Task: estimate the r²SCAN+rVV10 result for orthorhombic K2LiHgCl5 (Cmc21, #36).
Answer: occupation n_3p per K atom 6.0, mean energy of the filled potassium 3p states measured from the valence band edge -11.21 eV, occupation n_5d per Hg atom 10, mean energy of the filled mercury 5d states measured from the valence band edge -5.06 eV, occupation n_3p per Cl atom 5.7 and mean energy of the filled chlorine 3p states measured from the valence band edge -1.25 eV

Q: What does r²SCAN+rVV10 give for orthorhombic HgH4TeO6 (Pna21, #33)?
A: The occupation n_5d per Hg atom is 9.8, the mean energy of the filled mercury 5d states measured from the valence band edge is -4.54 eV, the occupation n_1s per H atom is 0.3, the mean energy of the filled hydrogen 1s states measured from the valence band edge is -6.20 eV, the occupation n_5s per Te atom is 0.7 and the mean energy of the filled tellurium 5s states measured from the valence band edge is -10.14 eV.

Task: estimate the r²SCAN result for tetragonal Ni2IrPt (P4/mmm, #123).
Answer: occupation n_3d per Ni atom 8.7, nickel 3d band centre (filled states only, Fermi level at zero) -2.28 eV, occupation n_5d per Ir atom 8.0, iridium 5d band centre (filled states only, Fermi level at zero) -3.66 eV, occupation n_5d per Pt atom 9.0 and platinum 5d band centre (filled states only, Fermi level at zero) -3.77 eV

Task: estimate the r²SCAN result for tetragonal CaPd7Te2 (I4/mmm, #139).
Answer: occupation n_4d per Pd atom 9.4, palladium 4d band centre (filled states only, Fermi level at zero) -2.80 eV, occupation n_5s per Te atom 1.7, tellurium 5s band centre (filled states only, Fermi level at zero) -12.92 eV, occupation n_5p per Te atom 4.0 and tellurium 5p band centre (filled states only, Fermi level at zero) -5.02 eV

Task: estimate the r²SCAN+rVV10 result for monoclinic C10H16ClN (P21, #4).
Answer: occupation n_2p per C atom 3.0, mean energy of the filled carbon 2p states measured from the valence band edge -4.13 eV, occupation n_1s per H atom 0.7, mean energy of the filled hydrogen 1s states measured from the valence band edge -4.93 eV, occupation n_2p per N atom 3.5 and mean energy of the filled nitrogen 2p states measured from the valence band edge -6.70 eV

Task: estimate the r²SCAN result for La2ScInO6 (P21/c).
Answer: occupation n_5d per La atom 1.2, mean energy of the filled lanthanum 5d states measured from the valence band edge -2.15 eV, occupation n_4f per La atom 0.2, mean energy of the filled lanthanum 4f states measured from the valence band edge -1.33 eV, occupation n_3d per Sc atom 1.2 and mean energy of the filled scandium 3d states measured from the valence band edge -2.13 eV

Q: What does r²SCAN give for NiIr3B3 (R-3)?
A: The occupation n_3d per Ni atom is 8.7, the nickel 3d band centre (filled states only, Fermi level at zero) is -2.82 eV, the occupation n_5d per Ir atom is 7.8, the iridium 5d band centre (filled states only, Fermi level at zero) is -4.06 eV, the occupation n_2p per B atom is 2.5 and the boron 2p band centre (filled states only, Fermi level at zero) is -5.54 eV.

Task: estimate the r²SCAN result for MgTiPd6 (P4/mmm).
Answer: occupation n_3d per Ti atom 2.7, titanium 3d band centre (filled states only, Fermi level at zero) -2.44 eV, occupation n_4d per Pd atom 9.4 and palladium 4d band centre (filled states only, Fermi level at zero) -2.79 eV